Calculated properties

formula & system & functional & remark & result \\
\hline
InGaZnO$_{4}$ in the amorphous state & Ga atom (neighbours O at 1.82, 1.83, 1.85 and 1.91 Å; nearest metal In at 2.92 Å; 2.92 Å from the defect) at interstitial H (charge 0; as H on metal; nearest metals Zn at 1.7 Å, Zn at 2.7 Å, Zn at 2.8 Å, Ga at 2.9 Å and Zn at 3.0 Å) & LAK on r2SCAN geometries & a learned potential made the glass; this form is never the stable one in HSE06 & integrated s spin density within the atom's PAW sphere -0.001 electrons; p-electron spin moment of the atom within its PAW sphere -0.002 electrons; d-orbital spin population in the atom's PAW sphere 0.000 electrons \\
bare W(110) surface & reaction EtSH → SEt* + H* (dissociative adsorption), 1.13 nm² cell & r2SCAN+rVV10 & - & R(H-S) in the transition-state geometry, bond broken 1.43 angstrom; lower bound on ν$_{imag}$ at the transition state 100 cm-1 \\